Calculated properties

At the PBEsol level, β-SbO2 [C2/c] shows a computed energy band gap of 2.2 eV. Measurements on SbO2 (phase not stated) find an optical gap of 2.95 eV (UV spectroscopy).
According to MS-PBEl, a sheet of HfPt2S2Se4 [C2/m] (1 layer) has an IP of 5.5 eV.
At the r2SCAN level, a triclinic ScPd4Au5(001) slab [P-1] (film 18.2 angstroms in thickness) shows a WF of 4.9 eV.
According to r2SCAN, the (11-20) surface of Hf2PdNi3Al2 [P3m1] (8.2 Å film) has a WF of 4.4 eV.
At the r²SCAN+rVV10 level, a tetragonal CsK2OsO4(100) slab [I-4m2] (film 16.0 angstroms in thickness) shows an EA of 3.1 eV.
According to vdW-DF2, a monoclinic Y5Fe2(100) slab [C2/c] (film 7.7 angstroms in thickness) (remark: doubtful: it includes the strain energy of another functional's geometry) has a surface energy γ of 0.9 J/m^2.
According to PBEsol, trigonal Ca6Cu2Au [P-31m] has a formation energy from the elements of -0.1 eV atom⁻¹.
According to PBEsol, the neutral point defect V_Ni (site 1 of 4) in rhombohedral ScNi8Au3 [R3m] (36-site supercell) has a density of electronic states g(E) within roughly 0.4 eV on either side of the Fermi level of 1.185 states/eV per atom, a spin polarisation in the vicinity of the Fermi level of -6.80 %, a M_tot per cell of 1.81 μB and a largest atomic spin magnetic moment of 0.279 μB.
At the PBEsol level, a tetragonal Hf5MnSb2(101) slab [I4/mcm] (film 4.9 angstroms in thickness) shows a net spin moment of 0.0 μB/atom.
According to rev-vdW-DF2, the neutral point defect Ti_V in tetragonal TiVAl2 [I4/mmm] (36-site supercell) has a density of electronic states g(E) within roughly 0.4 eV on either side of the Fermi level of 0.742 states/eV per atom.
According to HSE06, C substituting for N (site 5 of 7) in Hf5ZrVN7 [R3m] (4.76% C) has a largest atomic spin magnetic moment of 2.004 μB.
According to PBEsol, monoclinic AuBS2 [P21] has a formation energy from the elements of -0.2 eV atom⁻¹.
According to HSE06, the neutral point defect Sn_Ag in cubic MgAgSn [F-43m] (24-site supercell) has a density of electronic states g(E) within roughly 0.4 eV on either side of the Fermi level of 0.264 states/eV per atom.
At the HSE06 level, the neutral point defect V_Sn (site 2 of 2) in orthorhombic tin dioxide [Pnma] (48-site supercell) (remark: doubtful) shows a computed largest gap near E_F of 1.250 eV. As measured, SnO2 (P42/mnm) has a band gap of 3.5 eV (n-type electrode).
According to SevenNet-0+D3(BJ) (machine-learned potential), trigonal RbLiRhF6 [P312] has a lowest q = 0 optical phonon frequency ν_opt (minus sign if imaginary) of 59.90 cm⁻¹.
According to PBEsol, a monoclinic ordered Cd0.2Hg0.8S(010) slab [Cm] (film 8.3 angstroms in thickness) has an IP of 5.6 eV.
According to r2SCAN, hexagonal ScAgAl [P-62c] has an atomic volume of 19 Å³/atom.
At the PBEsol level, the point defect Ti_Y (3-fold site) in orthorhombic Y5Ir2Pb [Fmmm] (substitution level 1/20) shows an a-axis lattice constant of 10.85 Å, a cell length b of 10.87 Å, a lattice parameter c of 13.37 Å, an average distance from the impurity site to the 3 nearest atoms of 2.559 Å and an atomic volume change ΔΩ/Ω_0 of -1.256 %.
According to HISS, orthorhombic Ca3MgO4 [Pmmm] has a computed largest gap near E_F of 6.520 eV and a computed HOMO-LUMO gap of 6.520 eV.
At the r²SCAN+rVV10 level, an orthorhombic calcium ruthenium trioxide(001) slab [Pnma] (film 5.3 angstroms in thickness) shows a WF of 4.1 eV.
According to HSE06, a monoclinic Cd3SSeTe(010) slab [Cc] (film 11.3 angstroms in thickness) has a computed energy band gap of 2.0 eV.
According to LDA, a tetragonal TiVSn(001) slab [I4/mmm] (film 7.1 angstroms in thickness) (remark: doubtful: it includes the strain energy of another functional's geometry) has a surface energy γ of 1.0 J/m^2.
According to SevenNet-0 (machine-learned potential), orthorhombic Co6HfZrTiSi6 [Fmm2] has an atomic volume of 13 Å³/atom.
At the r2SCAN level, a neutral Ta vacancy in LiBa4Ta3O12 [Im-3m] (40-atom cell, from the pure elements) shows a formation energy of 17.2 eV.